Simulation summary

Task: estimate the HSE06 hybrid DFT result for a Si vacancy defect near the (001) Si/Al2O3 interface (4.6 Å into the Si from interface 2, the lower (001) face of Si against Al2O3, at a site bonded to 4 Si) (remark: one site in one model; a nearby site is lower; a lower state of another sort isn't counted; not converged with the cell's size; this method missed its lab check).
Answer: effective correlation energy U (charge -1) 0.07 eV and effective correlation energy U (charge -2) 0.62 eV

Task: estimate the HSE06 hybrid DFT result for La_Hf-La_Hf in monoclinic hafnium oxide in #14 (q = -1, S = 1/2, approximately C1 symmetry) (remark: this charge is never the stable one).
Answer: net spin on all the Hf atoms -0.03 electrons, net spin on all the La atoms 0.01 electrons and net spin on all the O atoms 1.02 electrons

Q: What does optB88-vdW//rev-vdW-DF2 give for HfNF2(a) → HfNF(a) + F(a) on HfN(100)-Hf/N (remark: the same calculation in rev-vdW-DF2 missed its lab check)?
A: The activation barrier from the adsorbed reactant is 1.12 eV.

Q: What does HSE06-D3(BJ)//r²SCAN+rVV10 with a CCSD(T) cluster correction give for the etch step (*O)SiF3 + HF(g) + H2O(g) → *OH + H2O(g) + SiF4(g) (HF breaking the last Si-O back bond, with H2O as the proton's relay) on α-cristobalite SiO2(101) at a single-silanol coverage of 4.9 groups/nm² (1.63 nm² slab model) (remark: not checked against measurements)?
A: The co-adsorption energy of both molecules before reaction (negative if bound) is -1.19 eV, the reaction energy (from the separated reactants to the separated products) is 0.08 eV, the reaction energy (from the separated reactants to the adsorbed products, before desorption) is -0.98 eV and the desorption energy of both gaseous products is 1.06 eV.